DFT results

Q: What does PBE0-D3(BJ)//ωB97X-D3(BJ) give for the gas-phase dissociative ionization e⁻ + Nb(NtBu)Br3 → NbBr3 + NtBu⁺ (rearranged) + 2 e⁻ (remark: not checked against measurements; the double hybrid and the other functionals disagree)?
A: The thermochemical reaction threshold ΔE(0 K) is 11.43 eV.

Task: estimate the r2SCAN ΔSCF on r2SCAN+rVV10 geometries result for a Hf atom (in Cl2Hf; bonded to 2 Cl, and to 2 O of the surface) of the adsorbed product of the step O-H* + O-HfCl3* → (O)2HfCl2* + HCl (earlier: HfCl4 binds at O-H and loses Cl as HCl) on α-cristobalite SiO2(101) with 4.9 single silanols per nm² (coverage 0.61 per nm²) (remark: not checked against measurements; the product may have lower forms; less sure for a transition metal in a compound).
Answer: ΔBE(Hf 4f7/2) vs. gas-phase HfCl$_{4}$ (reference Hf bonded to 4 Cl) -0.97 eV, initial-state Hf 4f7/2 chemical shift referenced to Hf bonded to 4 Cl atoms in the free HfCl$_{4}$ molecule -0.51 eV and final-state contribution to the Hf 4f7/2 core-level shift relative to Hf bonded to 4 Cl in gas-phase HfCl$_{4}$ -0.46 eV

Task: estimate the HSE06 on r2SCAN geometries result for a Zn atom (bonded to 5 O at 1.98 to 2.25 Å) in amorphous InGaZnO4 (cooled at 3 K/ps) (defect-free, quenched sample 7) (remark: such values missed their lab check; a learned potential made the glass).
Answer: C_Q(⁶⁷Zn) 14.2 MHz

Task: estimate the LAK + a wind-force scattering model result for the jump of one solute Al atom into a neighboring Mo vacancy in Mo (Im-3m) (2.73 Å jump with fractional vector 0.5, 0.5, 0.5) (remark: the same calculation in r2SCAN missed its lab check; its sign is often wrong in transition metals).
Answer: K (= Z*$_{w}$·ρ, j ∥ jump direction, negative along the electron flow) 47 μΩ cm

Task: estimate the RPBE result for a Si DB (back bonds: 2 Ge, 1 Si) near the HfO$_{2}$/SiO$_{2}$/Si$_{0.75}$Ge$_{0.25}$(001) interface (Si$_{0.75}$Ge$_{0.25}$ pseudomorphic to Si) (0.6 Å into the Si0.75Ge0.25 from interface 4, the lower (001) face of Si0.75Ge0.25 against SiO2, total charge 0, reaction: Si-H + NH3 → Si-NH2 + H2) (remark: one path at one site in one model; the bonds that change differ from those named; an end point may not be fully relaxed; more than one step, with one saddle converged; the path dips below its end; not checked against measurements).
Answer: energy of the transition state relative to the final state 0.65 eV

Q: What does B3LYP-D4/C-PCM with no outer waters give for aqueous [Ru(HO2)(OH)4(H2O)]⁻ (octahedral, triplet, ligand bound by 1 O, protonated at O; ligand, in any protonation state: peroxide)?
A: The highest harmonic vibrational frequency is 3797 cm^-1.

Q: What does rev-vdW-DF2 give for CH$_{3}$N(CH$_{2}$)CH$_{3}$ on Al/Sc-terminated Al$_{3}$Sc(111)?
A: The q$_{ads}$ (Bader) is -0.68 e, the ΔWF on adsorption, 1.16 nm² per adsorbate is -0.70 eV and the wavenumber of the stiffest harmonic adsorbate mode is 3023 cm^-1.

Q: What does scalar-relativistic CCSD(T) give for a free pair of neutral hydrogen and niobium atoms (lowest-lying state found, measured from the free-atom dissociation limit) (remark: not checked against measurements)?
A: The E$_{int}$ at R = 0.6 Å is 63.67 eV, the E$_{int}$ at R = 0.7 Å is 37.32 eV, the E$_{int}$ at R = 0.8 Å is 22.20 eV, the E$_{int}$ at R = 0.9 Å is 13.09 eV, the E$_{int}$ at R = 1 Å is 7.334 eV and the E$_{int}$ at R = 1.1 Å is 3.582 eV.